Calculated properties

compound  space group  system  theory  remark  result
the gas-phase ligand exchange RuOF4 + SiCl4 → RuOClF3 + SiCl3F  -  -  ωB97X-D3(BJ)  -  length of the reacting Ru–F bond in the first reactant 1.83 Å; Mayer bond order in reactant 1 of the Ru–F bond involved in the reaction 0.83; Hirshfeld atomic charge on ruthenium in reactant 1 1.00 e; Si–Cl interatomic distance for the bond undergoing reaction in the second reactant 2.02 Å; Mayer bond order in reactant 2 of the Si–Cl bond involved in the reaction 1.25; Si Hirshfeld charge (reactant 2) 0.34 e
amorphous 1:1:2 indium-gallium-zinc oxide  -  O atom (bonded to 1 In, 1 Ga and 1 Zn at 1.80 to 2.10 Å) (the lower in coupling of 2 such), defect-free, quenched sample 8  r²SCAN with semicore states  such values missed their lab check; a learned potential made the glass  C_Q(¹⁷O) 4.44 MHz
vertical heterostructure of one SnSe2 monolayer on one polar α-In2Se3-type Al2Se3 monolayer  -  1×1 on 1×1 cells, the polar layer strained to fit, the polar layer's dipole towards SnSe2, which lies on its fourfold side  HSE06 on r²SCAN+rVV10 geometries  not checked against measurements  VB offset (positive when the SnSe2 edge lies above the polar layer's) -1.114 eV; SnSe2 VBM with respect to the vacuum level below the polar layer -8.359 eV; CB offset of SnSe2 measured from the polar layer's CB edge -2.077 eV; E_CBM(SnSe2) − E_vac(below the polar layer) -6.863 eV
α-cristobalite SiO2(101) with 2.4 OSiMe3 and 2.4 OH per nm²  -  surface C atom (bonded to 3 H, and to Si of the adsorbate; 1.1 Å below the adsorbate-free surface's top heavy atom) beside reacted SiCl2 (turned into CH3Cl2Si (with CH3 from the slab, on Si)), coverage 0.61 per nm²  r²SCAN ΔSCF on r²SCAN+rVV10 geometries  its lab check passed, but had no case like this; one of several forms of this termination; other products may be lower  C 1s core ionization energy (relative to the vacuum level of the surface with no adsorbate, calibrated using one experimental peak) 288.98 eV
bare Co(0001) slab  -  O atom (bonded to C, and to 3 Co of the surface) of intact adsorbed butanal, coverage 1.19 per nm²  PBEsol ΔSCF on r²SCAN+rVV10 geometries  its lab check passed, but had no case like this  O 1s BE (vs. EF, one-point calibration to experiment) 531.61 eV
AlTa2C  P6_3/mmc, no. 194  substitutional Ge on the Ta site (Ge_Ta)  r2SCAN  not checked against measurements  Ge impurity formation energy, referenced to bulk Ge and bulk Ta 4.19 eV
m-zirconium(IV) oxide  -  Al–N defect pair (Al_Zr–N_O), charge -1, spin 1/2, on the O site with 3 Zr at a mean 2.09 Å, about C1 symmetry, nucleus: Al with 5 O at 1.86 to 2.10 Å and 1 N at 2.00 Å, part of the defect, 2.0 Å from the atom with the most spin  HSE06  this charge is never the stable one; the isotropic part lacks core polarization  isotropic hyperfine parameter a for ²⁷Al -33.2 MHz; ²⁷Al dipolar hyperfine coupling b (A∥ = a_iso + 2b) 0.61 MHz
indium monophosphide  -  N interstitial (N_i), neutral, 1 unpaired electron, 1e20 defects/cm³, 300 K, relaxation-time approximation  r²SCAN + T-matrix and Boltzmann transport  this method missed its lab check; leaves out scattering by the defect's spin or reorientation; rough, as an atom is too loosely held to be harmonic  phonon frequency at 50% cumulative lattice thermal conductivity 1.1 THz; phonon mean free path Λ corresponding to a normalized cumulative thermal conductivity of 50% 340 nm
amorphous 1:1:4 indium-gallium-zinc oxide  -  O atom (bonded to 1 In and 3 Zn; 2.75 Å from the defect) at an O vacancy (charge +2; the missing O was bonded to 1 Ga and 2 Zn; nearest metals Zn at 2.1 Å, Zn at 2.3 Å, Ga at 2.9 Å, Zn at 3.1 Å and Zn at 3.2 Å)  LAK on r²SCAN geometries  such values missed their lab check; a learned potential made the glass  C_Q(¹⁷O) -0.87 MHz
aniline adsorbed on bare tetragonal SrTiO3(001), TiO2-ended  -  coverage 0.83 per nm², intact  ωB97M-V//r²SCAN+rVV10  the real surface's reconstruction is left out  E_ads (negative for stable adsorption) -1.64 eV
the gas-phase dissociative electron attachment e⁻ + AlMe2(Me-amd) → AlMe2⁻ + Me-amd  -  Me-amd: N,N'-dimethylacetamidinato  CCSD(T)//ωB97X-D3(BJ)  not checked against measurements  0 K thermochemical threshold energy 4.22 eV
fivefold site of GaF3(01-12)  -  reaction Ga(NH2)2* + F* + NH3(g) → Ga(NH2)3* + HF(g) at a top Ga atom (originally bonded to 5 F), 2.01 nm² cell  HSE06-D3(BJ)//r²SCAN+rVV10  not checked against measurements; a state may be metastable  energy change on ligand uptake 0.16 eV
amorphous indium gallium oxide with an atomic In:Ga ratio of 1:5  -  Ga atom (bonded to 4 O; 2.84 Å from the defect) at an O vacancy with two H 4.2 and 7.2 Å away (charge +2; as one H on metal and a hydroxyl; the missing O was bonded to 3 Ga; the metals nearest to the vacant site are Ga at 1.9 Å, Ga at 2.2 Å, Ga at 2.3 Å, Ga at 3.0 Å and Ga at 3.0 Å)  HSE06 on r²SCAN geometries  such values missed their lab check; a learned potential made the glass  ⁷¹Ga quadrupole coupling constant (C_Q) -15.6 MHz
thermal ALD of CoSi2 on Co/Si-terminated CoSi2(110) using CpCo(CO)2 followed by Si3H8  -  doses: 10 Pa for 2 s then 100 Pa for 10 s, with 5 s purges  a mean-field microkinetic model on RPBE//rev-vdW-DF2 (worse than guessing on published processes)  this model missed its lab check; the precursor already loosens a ligand as it lands; the model has no sink for the precursor's carbon, so any that stays limits growth; no growth of CoSi2, with solid C favoured; that may be false, as this functional puts deposition too far uphill; not yet steady  net per-cycle Co growth at 100 °C 0.0093 atoms/nm²; net per-cycle Si growth at 100 °C 0.018 atoms/nm²
zinc blende Si0.5Ge0.5  F-43m, no. 216  B–F defect pair (B_Ge–F_i), an ordered alloy, charge -1, spin 1/2, about Cs symmetry  PBEsol on HSE06 geometries  this charge is never the stable one; probably depends on the cell's size  net spin magnetization summed over all B sites 0.00 electrons; net spin magnetization summed over all F sites 0.03 electrons; net spin magnetization summed over all Ge sites 0.53 electrons; net spin magnetization summed over all Si sites 0.44 electrons
HfO2(-111) in its monoclinic phase, terminated by 2.3 terminal and 2.3 bridging OH per square nanometre, with OH then replaced by F at a density of 4.6 per square nanometre  -  recoil ejection of Hf from the surface, kick along the outward normal to the Hf atom, which has 5 Hf-O and 2 Hf-F bonds to the surface and lies 1.19 Å below the highest atom, 1.31 nm² cell at 0 K, one trajectory after a recoil of 22.85 eV, the departing fragment being the kicked atoms with any ligands that hung on them, less any that have broken away  r²SCAN molecular dynamics  -  height of the departing fragment above its starting position at 134.2 fs 3.52 Å; height of the departing fragment above its starting position at 172.46 fs 4.02 Å; height of the departing fragment above its starting position at 203.73 fs 4.52 Å; height of the departing fragment above its starting position at 240.24 fs 5.01 Å